{"formula": "CrGeS₃", "sg": "P2₁/m", "xc": "r2SCAN+rVV10", "largest sphere-integrated spin magnetic moment [μB]": 2.71}
{"formula": "DyKMnSe₃", "sg": "Cmcm", "xc": "r2SCAN+rVV10", "total magnetization excluding 4f moments [μB per formula unit]": 0.00}
{"formula": "Cd₃La₄Li", "sg": "I4/mmm", "xc": "r²SCAN", "magnetization [T]": 0.071, "degree of spin polarisation at the Fermi energy [%]": 24}
{"formula": "Bi₂IrNaO₆", "sg": "P2₁/c", "xc": "r²SCAN", "electron density-of-states effective mass [m_0]": 3.3, "effective density of states at the conduction band edge at room temperature [per cm³]": 1.5e+20, "energy separation to the next conduction band of the same spin [eV]": 0.02, "m_h [m_0]": 1.8, "hole density-of-states effective mass [m_0]": 3.9, "N_v at room temperature [per cm³]": 1.9e+20}
{"formula": "BCaCuN", "sg": "P4/nmm", "xc": "r²SCAN", "Ca 3d partial density of states at the Fermi level per eV per Ca atom": 0.19, "Cu 3d partial density of states at the Fermi level per eV per Cu atom": 0.12, "B 2p partial density of states at the Fermi level per eV per B atom": 0.29, "N 2p partial density of states at the Fermi level per eV per N atom": 0.16}
{"formula": "AuCa₂Zn₅", "sg": "Cmcm", "xc": "r²SCAN", "product of resistivity and electron mean free path along the least favourable axis [×10⁻¹⁶ Ω m²]": 24.2}
{"formula": "MgSbZr", "sg": "P4/nmm", "case": "121Sb Mössbauer parameters", "xc": "r²SCAN", "isomer shift at Sb nuclei (InSb standard) [mm/s]": 1.65, "e²qQ for Sb [mm/s]": 3.57, "electric field gradient (EFG) V_zz at antimony nuclei [×10²¹ V/m²]": -8.13, "EFG asymmetry (Sb)": 0.00}
{"formula": "CoFeP", "sg": "P-62m", "xc": "r²SCAN", "Co–P nearest-neighbor distance [Å]": 2.15, "Fe–P nearest-neighbor distance [Å]": 2.28}